When Pt2MoS4Se2 (P-6m2) is calculated with GFN1-xTB (tight binding) (remark: doubtful: this method may have relaxed the cell to another structure than the given one), the density of states within about 0.2 eV of the Fermi energy is 1.118 states/eV per atom.
We ran r2SCAN on ScAg$_{5}$As (P4/mmm) (+1% (001) biaxial strain) and found that its density of states within about 0.2 eV of the Fermi energy is 0.486 states/eV per atom, its total energy per atom referenced to zero strain is 0.642 meV/atom and its average of the two in-plane principal stresses (tension taken as positive) is 0.583 GPa.
When Ti$_{2}$RuCoSb$_{2}$ (R3m) (cell parameters taken from Ti$_{2}$FeCoSb$_{2}$) is calculated with PBEsol, the density of states within about 0.2 eV of the Fermi energy is 0.915 states/eV per atom.
When Al2SbBi (R-3m) is calculated with rSCAN, the density of states within about 0.2 eV of the Fermi energy is 0.479 states/eV per atom and the average v$_{F}$ is 8.585 10⁵ m/s.
We ran TM on Ti$_{2}$NiSi$_{2}$ (P4/mbm) and found that its density of states within about 0.2 eV of the Fermi energy is 0.546 states/eV per atom.
We ran mBEEF on PtCu (Pm$\bar{3}$m) and found that its density of states within about 0.2 eV of the Fermi energy is 1.195 states/eV per atom and its average v$_{F}$ is 3.045 10⁵ m/s.
When AgCu$_{2}$PSe$_{4}$ (P$\bar{4}$2m) (cell parameters taken from AgCu$_{2}$VSe$_{4}$) is calculated with TASK, the density of states within about 0.2 eV of the Fermi energy is 0.785 states/eV per atom.
We ran optB86b-vdW on Au3Ga (Immm) and found that its density of states within about 0.2 eV of the Fermi energy is 0.231 states/eV per atom and its average v$_{F}$ is 8.429 10⁵ m/s.
We ran SOGGA on HfTi$_{5}$Sn$_{2}$O (Cm) and found that its density of states within about 0.2 eV of the Fermi energy is 0.941 states/eV per atom.
When MgZrAu (P$\bar{6}$2m) (cell parameters taken from MgZrPd) is calculated with PBEsol, the density of states within about 0.2 eV of the Fermi energy is 0.773 states/eV per atom.
When CaCoNiPb$_{2}$ (P4$_{2}$/mmc) is calculated with PBEsol, the density of states within about 0.2 eV of the Fermi energy is 0.660 states/eV per atom, the spin polarization around the Fermi energy is -4.40 % and the highest spin moment of any atom is 0.961 Bohr magnetons.
When D022 NbPd3 (I4/mmm) (+1.2% biaxial strain in the (001) plane) is calculated with r2SCAN, the density of states within about 0.2 eV of the Fermi energy is 0.466 states/eV per atom, the average v$_{F}$ is 4.623 10⁵ m/s, the total energy per atom referenced to zero strain is 3.855 meV/atom and the average of the two in-plane principal stresses (tension taken as positive) is 3.353 GPa.
We ran rSCAN on AlBiTe (Cmc21) and found that its density of states within about 0.2 eV of the Fermi energy is 0.204 states/eV per atom.
We ran r²SCAN+rVV10 on L12 TiPd$_{3}$ (Pm$\bar{3}$m) and found that its density of states within about 0.2 eV of the Fermi energy is 0.486 states/eV per atom and its average v$_{F}$ is 2.306 10⁵ m/s.
We ran r2SCAN on Nb$_{8}$Fe (I4/mmm) and found that its density of states within about 0.2 eV of the Fermi energy is 0.943 states/eV per atom.
We ran rev-vdW-DF2 on InCuBi2O2S2 (P-4m2) (on the lattice of LiCuBi2O2S2) and found that its density of states within about 0.2 eV of the Fermi energy is 0.333 states/eV per atom.